1. TiZr3O8 (I4/mmm), on the lattice of HfZr3O8: PBE (remark: doubtful) me* 1.83 m0
2. monoclinic Ag₂Al₂SeS₃ (C2, #5), biaxial ε∥ = -3%, (001) plane: PBEsol me* 0.19 m0